crystal; case; functional; result
second transition state in the aqueous cleavage of the Si-O bond of SiH(CH3)2-OSiH3 (a cluster model of a silylated oxide or low-k film) by F⁻; "3 further explicit waters, etchant at 1 mol/L, associative path; at this point: Si-O breaks"; ωB97M-V/SMD//B3LYP-D4; "Wiberg bond index of the Si–O bond to the leaving group 0.07; IAO-derived charge of the silicon center 1.45 e; leaving-oxygen IAO charge -1.05 e"
fourth transition state in the aqueous cleavage of the Si-O bond of Si(OSiH3)3-OH (a cluster model of SiO2) by water (helped by H2PO4⁻); "3 further explicit waters, etchant at 1 mol/L, associative path; at this point: Si-O breaks"; ωB97M-V/SMD//B3LYP-D4; "Wiberg bond index of the Si–O bond to the leaving group 0.19; IAO-derived charge of the silicon center 1.90 e; leaving-oxygen IAO charge -0.74 e"
second intermediate in the aqueous cleavage of the Si-O bond of Si(OSiH3)2(OH)-OSiH3 (a cluster model of SiO2) by HF with HCl; "3 further explicit waters, etchant at 1 mol/L, its parts already together, associative path; at this point: adduct"; ωB97M-V/SMD//B3LYP-D4; "Wiberg bond index of the Si–O bond to the leaving group 0.67; leaving-oxygen IAO charge -1.01 e"
fourth transition state in the aqueous cleavage of the Si-O bond of SiF3-OSn(OH)3 (a cluster model of a silicate of Sn) by HF2⁻; "3 further explicit waters, etchant at 1 mol/L, associative path; at this point: 2 H transfers"; ωB97M-V/SMD//B3LYP-D4; "Wiberg bond index of the Si–O bond to the leaving group 0.43; IAO-derived charge of the silicon center 1.97 e; leaving-oxygen IAO charge -0.84 e"
second transition state in the aqueous cleavage of the Si-O bond of Si(OH)3-OGa(OH)2(H2O) (a cluster model of a silicate of Ga) by water (helped by H3PO4); "3 further explicit waters, etchant at 1 mol/L, associative path; at this point: Si-O breaks"; ωB97M-V/SMD//B3LYP-D4; "Wiberg bond index of the Si–O bond to the leaving group 0.21; IAO-derived charge of the silicon center 1.91 e; leaving-oxygen IAO charge -0.86 e"
fourth transition state in the aqueous cleavage of the Si-O bond of SiF3-OAl(OH)3⁻ (a cluster model of a silicate of Al) by water; "3 further explicit waters, in pure water, associative path; at this point: Si-O forms"; ωB97M-V/SMD//B3LYP-D4; "Wiberg bond index of the Si–O bond to the leaving group 0.53; IAO-derived charge of the silicon center 2.00 e; leaving-oxygen IAO charge -0.88 e; Wiberg bond index (WBI) for the incipient Si–O bond 0.10"
second transition state in the aqueous cleavage of the Si-O bond of Si(OSiH3)3-OH (a cluster model of SiO2) by F⁻ with NH4⁺; "3 further explicit waters, etchant at 1 mol/L, its parts already together, associative path; at this point: Si-O breaks and H transfer"; ωB97M-V/SMD//B3LYP-D4; "Wiberg bond index of the Si–O bond to the leaving group 0.19; IAO-derived charge of the silicon center 1.95 e; leaving-oxygen IAO charge -0.73 e"
transition state 3 in the aqueous-phase Si–O scission of the SiO₂ model cluster Si(OH)F₂-OSiH₃ by HF; "1 further explicit water, etchant at 1 mol/L, associative path; at this point: 2 H transfers"; ωB97M-V/SMD//B3LYP-D4; "Wiberg bond index of the Si–O bond to the leaving group 0.58; IAO-derived charge of the silicon center 2.02 e; leaving-oxygen IAO charge -1.03 e"
intermediate in the aqueous cleavage of the Si-O bond of Si(CH3)2(OH)-OSi(OH)3 (a cluster model of a low-k organosilicate) by F⁻ with NH4⁺; "3 further explicit waters, etchant at 1 mol/L, its parts already together, associative path; at this point: adduct"; ωB97M-V/SMD//B3LYP-D4; "Wiberg bond index of the Si–O bond to the leaving group 0.46; IAO-derived charge of the silicon center 1.71 e; leaving-oxygen IAO charge -1.03 e; Wiberg bond index of the newly formed Si–F bond 0.43"
second transition state in the aqueous cleavage of the Si-O bond of SiF2-O in the ring SiF2O(SiH2O) (a cluster model of strained SiO2) by water (helped by H3PO4); "3 further explicit waters, etchant at 1 mol/L, associative path; at this point: Si-O breaks and 2 H transfers"; ωB97M-V/SMD//B3LYP-D4; "Wiberg bond index of the Si–O bond to the leaving group 0.46; IAO-derived charge of the silicon center 1.97 e; leaving-oxygen IAO charge -1.00 e"
first transition state in the aqueous cleavage of the Si-O bond of Si(OH)3-OB(OH)2 (a cluster model of borosilicate glass) by HF2⁻ with NH4⁺; "3 further explicit waters, etchant at 1 mol/L, its parts already together, associative path; at this point: Si-F forms"; ωB97M-V/SMD//B3LYP-D4; "Wiberg bond index of the Si–O bond to the leaving group 0.62; IAO-derived charge of the silicon center 1.92 e; leaving-oxygen IAO charge -0.89 e; Wiberg bond index (WBI) for the incipient Si–F bond 0.22"
third transition state in the aqueous cleavage of the Si-O bond of Si(OSiH3)2(O⁻)-OSiH3 (a cluster model of SiO2 in an alkali) by HF with H3O⁺; "3 further explicit waters, etchant at 1 mol/L, its parts already together, associative path; at this point: Si-O breaks"; ωB97M-V/SMD//B3LYP-D4; "Wiberg bond index of the Si–O bond to the leaving group 0.19; IAO-derived charge of the silicon center 1.94 e; leaving-oxygen IAO charge -0.87 e"
first transition structure for scission of the Si-O bond of Si(OSiH₃)(OH)₂-OSiH₃, a molecular model of SiO₂, by the F⁻ ion in water; "1 further explicit water, etchant at 1 mol/L, associative path; at this point: Si-F forms"; ωB97M-V/SMD//B3LYP-D4; "Wiberg bond index of the Si–O bond to the leaving group 0.68; IAO-derived charge of the silicon center 1.90 e; leaving-oxygen IAO charge -1.02 e; Wiberg bond index (WBI) for the incipient Si–F bond 0.21"
transition state in the aqueous cleavage of the Si-O bond of Si(C2H5)(CH3)2-OSiH3 (a cluster model of a silylated oxide or low-k film) by HF with H3O⁺; "3 further explicit waters, etchant at 1 mol/L, its parts already together, direct path with no adduct; at this point: Si-F forms, Si-O breaks and 3 H transfers"; ωB97M-V/SMD//B3LYP-D4; "Wiberg bond index of the Si–O bond to the leaving group 0.41; IAO-derived charge of the silicon center 1.51 e; leaving-oxygen IAO charge -0.85 e; Wiberg bond index (WBI) for the incipient Si–F bond 0.20"
fourth transition state in the aqueous cleavage of the Si-O bond of Si(NH2)2(OH)-OSiH3 (a cluster model of silicon oxynitride) by F⁻ with NH4⁺; "3 further explicit waters, etchant at 1 mol/L, its parts already together, associative path; at this point: Si-O breaks"; ωB97M-V/SMD//B3LYP-D4; "Wiberg bond index of the Si–O bond to the leaving group 0.12; IAO-derived charge of the silicon center 1.87 e; leaving-oxygen IAO charge -1.09 e"
transition state 3 in the aqueous-phase Si–O scission of the SiO₂ model cluster Si(OH)₂F-OSi(OH)₃ by H₃PO₄; "4 further explicit waters, etchant at 1 mol/L, associative path; at this point: Si-O breaks"; ωB97M-V/SMD//B3LYP-D4; "Wiberg bond index of the Si–O bond to the leaving group 0.24; IAO-derived charge of the silicon center 1.96 e; leaving-oxygen IAO charge -0.88 e"
third transition state in the aqueous cleavage of the Si-O bond of Si(OH)F2-OH by two HF; "3 further explicit waters, etchant at 1 mol/L, its parts already together, associative path; at this point: Si-O breaks"; ωB97M-V/SMD//B3LYP-D4; "Wiberg bond index of the Si–O bond to the leaving group 0.24; IAO-derived charge of the silicon center 2.06 e; leaving-oxygen IAO charge -0.68 e"
first intermediate in the aqueous cleavage of the Si-O bond of Si(OH)F2-OH by HF with H3PO4; "3 further explicit waters, etchant at 1 mol/L, its parts already together, associative path; at this point: adduct"; ωB97M-V/SMD//B3LYP-D4; "Wiberg bond index of the Si–O bond to the leaving group 0.67; IAO-derived charge of the silicon center 2.02 e; leaving-oxygen IAO charge -0.86 e"
intermediate in the aqueous cleavage of the Si-O bond of Si(CH3)2(OH)-OSi(OH)3 (a cluster model of a low-k organosilicate) by HO2⁻ (keeping its O-O bond); "3 further explicit waters, etchant at 1 mol/L, associative path; at this point: adduct"; ωB97M-V/SMD//B3LYP-D4; "Wiberg bond index of the Si–O bond to the leaving group 0.66; IAO-derived charge of the silicon center 1.65 e; leaving-oxygen IAO charge -1.01 e"
transition state no. 3 for aqueous Si-O bond cleavage of the SiO₂ cluster model Si(OSiH₃)₂(OH)-OH by HF₂⁻ together with a NH₄⁺ ion; "3 further explicit waters, etchant at 1 mol/L, its parts already together, associative path; at this point: Si-O breaks"; ωB97M-V/SMD//B3LYP-D4; "Wiberg bond index of the Si–O bond to the leaving group 0.23; IAO-derived charge of the silicon center 1.94 e; leaving-oxygen IAO charge -0.74 e"
third transition state in the aqueous cleavage of the Si-O bond of Si(NH2)2(OH)-OSiH3 (a cluster model of silicon oxynitride) by HF with H3PO4; "3 further explicit waters, etchant at 1 mol/L, its parts already together, associative path; at this point: Si-O forms"; ωB97M-V/SMD//B3LYP-D4; "Wiberg bond index of the Si–O bond to the leaving group 0.68; IAO-derived charge of the silicon center 1.87 e; leaving-oxygen IAO charge -1.03 e; Wiberg bond index (WBI) for the incipient Si–O bond 0.09"
the second transition state in the aqueous cleavage of the Si-O bond of SiF3-OSiH3 (a cluster model of SiO2) by OH⁻; "4 further explicit waters, etchant at 1 mol/L, associative path; at this point: Si-O forms"; ωB97M-V/SMD//B3LYP-D4; "Wiberg bond index of the Si–O bond to the leaving group 0.63; IAO-derived charge of the silicon center 1.96 e; leaving-oxygen IAO charge -1.03 e; Wiberg bond index (WBI) for the incipient Si–O bond 0.14"
second transition state in the aqueous cleavage of the Si-O bond of Si(C6H5)(OH)2-OSiH3 (a cluster model of a low-k film or a silane's monolayer) by HF2⁻; "3 further explicit waters, etchant at 1 mol/L, associative path; at this point: H transfer"; ωB97M-V/SMD//B3LYP-D4; "Wiberg bond index of the Si–O bond to the leaving group 0.41; IAO-derived charge of the silicon center 1.82 e; leaving-oxygen IAO charge -0.91 e"
the second transition state in the aqueous cleavage of the Si-O bond of Si(CH3)F2-OSiH3 (a cluster model of a low-k organosilicate) by water; "3 further explicit waters, in pure water, associative path; at this point: Si-O breaks and 3 H transfers"; ωB97M-V/SMD//B3LYP-D4; "Wiberg bond index of the Si–O bond to the leaving group 0.49; IAO-derived charge of the silicon center 1.86 e; leaving-oxygen IAO charge -1.00 e"
third intermediate in the aqueous cleavage of the Si-O bond of SiF3-OAl(OH)3⁻ (a cluster model of a silicate of Al) by water (helped by H3PO4); "3 further explicit waters, etchant at 1 mol/L, associative path; at this point: adduct"; ωB97M-V/SMD//B3LYP-D4; "Wiberg bond index of the Si–O bond to the leaving group 0.49; IAO-derived charge of the silicon center 1.95 e; leaving-oxygen IAO charge -0.86 e"
second transition state for Si–O bond cleavage in the SiO₂ cluster model Si(OH)₃-OSi(OH)₂F by HF and H₃O⁺ in aqueous solution; "3 further explicit waters, etchant at 1 mol/L, its parts already together, associative path; at this point: H transfer"; ωB97M-V/SMD//B3LYP-D4; "Wiberg bond index of the Si–O bond to the leaving group 0.41; IAO-derived charge of the silicon center 1.95 e; leaving-oxygen IAO charge -0.91 e"
the second transition state in the aqueous cleavage of the Si-O bond of Si(OH)3-OSi(NH2)3 (a cluster model of silicon oxynitride) by H3PO4; "3 further explicit waters, etchant at 1 mol/L, associative path; at this point: Si-O breaks and 2 H transfers"; ωB97M-V/SMD//B3LYP-D4; "Wiberg bond index of the Si–O bond to the leaving group 0.38; IAO-derived charge of the silicon center 1.88 e; leaving-oxygen IAO charge -0.93 e"
the third transition state in the aqueous cleavage of the Si-O bond of Si(OH)F2-OSiH3 (a cluster model of SiO2) by H3PO4; "4 further explicit waters, etchant at 1 mol/L, associative path; at this point: Si-O breaks"; ωB97M-V/SMD//B3LYP-D4; "Wiberg bond index of the Si–O bond to the leaving group 0.20; IAO-derived charge of the silicon center 2.01 e; leaving-oxygen IAO charge -0.87 e"
first transition state in the aqueous cleavage of the Si-O bond of Si(OSiH3)(CH3)2-OSiH3 (a cluster model of a low-k organosilicate) by water (helped by NH3); "3 further explicit waters, etchant at 1 mol/L, associative path; at this point: Si-O forms and H transfer"; ωB97M-V/SMD//B3LYP-D4; "Wiberg bond index of the Si–O bond to the leaving group 0.68; IAO-derived charge of the silicon center 1.64 e; leaving-oxygen IAO charge -1.00 e; Wiberg bond index (WBI) for the incipient Si–O bond 0.33"
second transition state in the aqueous cleavage of the Si-O bond of Si-OH at a corner of the cage Si4O6, whose other corners bear H (a cluster model of SiO2) by acid hydrolysis with H3O⁺; "3 further explicit waters, etchant at 1 mol/L, associative path; at this point: H transfer"; ωB97M-V/SMD//B3LYP-D4; "Wiberg bond index of the Si–O bond to the leaving group 0.62; IAO-derived charge of the silicon center 1.89 e; leaving-oxygen IAO charge -0.73 e"
the second transition state in the aqueous cleavage of the Si-O bond of Si(OH)2F-OSi(OH)3 (a cluster model of SiO2) by water; "2 further explicit waters, in pure water, associative path; at this point: H transfer"; ωB97M-V/SMD//B3LYP-D4; "Wiberg bond index of the Si–O bond to the leaving group 0.56; IAO-derived charge of the silicon center 1.94 e; leaving-oxygen IAO charge -1.05 e"
2nd intermediate of Si-O scission in SiO₂ wet etching (etchant H₃PO₄, water solvent, cluster model Si(OH)₃-OSiH₃); "1 further explicit water, etchant at 1 mol/L, associative path; at this point: adduct"; ωB97M-V/SMD//B3LYP-D4; "Wiberg bond index of the Si–O bond to the leaving group 0.38; IAO-derived charge of the silicon center 1.88 e; leaving-oxygen IAO charge -0.84 e"